DFT results

compound & space group & system & method & remark & result \\
\hline
α-PbO2-type GeO$_2$ & Pbcn, orthorhombic & boron atom occupying a germanium lattice site, 1 in every 8 substituted & PBEsol+U & - & net spin moment of the cell 1 μB; largest spin moment on one atom 0.415 μB \\
K$_2$Pd$_2$CoS$_4$ & Fmmm, orthorhombic & (1 1 0) face, t$_{film}$ = 5.3 Å & HSE06 hybrid DFT & - & calculated band gap 1.04 eV \\
Ir3CoSi2 & Pmc21 & neutral Ir vacancy (next to 8 Ir and 5 Si), 24-atom cell, from the pure elements & OFR2 & doubtful: it includes the strain energy of another functional's geometry & formation energy 1.01 eV \\
HfS$_2$ & - & tellurium atom occupying a sulfur lattice site in a sheet, 1 in every 24 substituted & HISS & - & calculated widest gap near the Fermi level 2.267 eV; calculated gap between filled and empty levels 2.267 eV \\
Cs$_2$ZrCl$_4$Br$_2$ & C2/m, monoclinic & (1 1 0) face, t$_{film}$ = 12.7 Å & DFT-LDA & - & electron affinity 2.95 eV \\
Mg$_2$NiAu$_4$ & I4/mmm, tetragonal & lithium atom occupying a nickel lattice site, 1 in every 4 substituted & OFR2 & - & density of states within about 0.4 eV of the Fermi level 0.335 states/eV per atom \\
Ag$_7$Al & C2/m, monoclinic & - & r2SCAN+D3(BJ) & - & density of states within about 0.4 eV of the Fermi level 0.277 states/eV per atom \\
Ca$_2$RhPdSn$_4$ & Amm2, orthorhombic & neutral rhodium-on-tin antisite (next to 5 Ca, 2 Pd, 1 Rh and 4 Sn), supercell size: 32 atoms & HSE06 hybrid DFT & - & density of states within about 0.4 eV of the Fermi level 0.336 states/eV per atom \\
Ba$_2$Cu$_4$Zn$_5$ & C2/m, monoclinic & (1 0 0) face, t$_{film}$ = 15.3 Å & DFT (PBEsol) & - & work function 2.58 eV \\
ordered TiAuAl$_{1.5}$Ga$_{0.5}$ & Fmmm, orthorhombic & - & MS0 & - & density of states within about 0.4 eV of the Fermi level 0.456 states/eV per atom \\
BaScIrO$_6$ & P312, trigonal & (11$\bar{2}$0) face, t$_{film}$ = 10.6 Å & r2SCAN+rVV10 & - & magnetic moment 0.11 μB per atom \\
La$_2$AuZn$_4$Al$_3$ & P$\bar{4}$m2, tetragonal & tin atom occupying an aluminum lattice site (5-fold site), 1 in every 12 substituted & HSE06 hybrid DFT & - & density of states within about 0.4 eV of the Fermi level 0.371 states/eV per atom \\